DFT results

When antipolar orthorhombic (Pbca) HfO2 with S on 3.12% of the anion sites (stress-free, Hf32O62S2 cell) is calculated with HSE06 on r2SCAN+rVV10 geometries (remark: not checked against measurements), the highest occupied electronic level measured from that of the polar Pca2_1 structure, with energies lined up at the anions is -0.86 eV and the ΔE_CBM vs polar Pca21 phase (anion alignment) is -0.17 eV.
When dual cation-doped m-ZrO2 (P21/c) with La on 6.25% and Sc on 6.25% of cation sites and charge-compensating vacancies on 3.12% of O sites (fully relaxed, single Zr28La2Sc2O62 SQS) is calculated with HSE06 on r2SCAN+rVV10 geometries (remark: not checked against measurements; a more distorted form of the stress-free polar phase is lower), the highest occupied electronic level measured from that of the polar Pca2_1 structure, with energies lined up at the anions is -0.12 eV and the ΔE_CBM vs polar Pca21 phase (anion alignment) is 0.27 eV.
We ran HSE06 on r2SCAN+rVV10 geometries on tetragonal (P42/nmc) Hf0.5Zr0.5O2 with Li on 6.25% of the cation sites and compensating vacancies on 4.69% of the O sites (stress-free, one quasi-random Hf15Zr15Li2O61 cell) (remark: not checked against measurements; the polar phase is strongly distorted; the tetragonal cell is distorted, and is tetragonal only on average; nearer to cubic than to tetragonal) and found that its highest occupied electronic level measured from that of the polar Pca2_1 structure, with energies lined up at the anions is -0.02 eV and its ΔE_CBM vs polar Pca21 phase (anion alignment) is 0.01 eV.
When antipolar orthorhombic (Pbca) ZrO2 with Se on 6.25% of the anion sites (fully relaxed Zr32O60Se4 supercell) is calculated with HSE06 on r2SCAN+rVV10 geometries (remark: not checked against measurements), the highest occupied electronic level measured from that of the polar Pca2_1 structure, with energies lined up at the anions is 0.11 eV and the ΔE_CBM vs polar Pca21 phase (anion alignment) is -0.12 eV.
When antipolar HfO2 (orthorhombic, Pbca, No. 61) with site occupancies of 3.12% Sc (cation) and 1.56% H (anion) (fully relaxed, single Hf31ScO63H SQS) is calculated with HSE06 on r2SCAN+rVV10 geometries (remark: not checked against measurements), the highest occupied electronic level measured from that of the polar Pca2_1 structure, with energies lined up at the anions is -0.08 eV and the ΔE_CBM vs polar Pca21 phase (anion alignment) is -0.15 eV.
When lanthanum- and yttrium-doped HfO2 in the nonpolar Pbcn o-phase (3.12% and 3.12% of cation sites, respectively) with a compensating oxygen deficiency of 1.56% of the O sites (fully relaxed, single Hf30LaYO63 SQS) is calculated with HSE06 on r2SCAN+rVV10 geometries (remark: not checked against measurements), the highest occupied electronic level measured from that of the polar Pca2_1 structure, with energies lined up at the anions is -0.28 eV and the ΔE_CBM vs polar Pca21 phase (anion alignment) is -0.26 eV.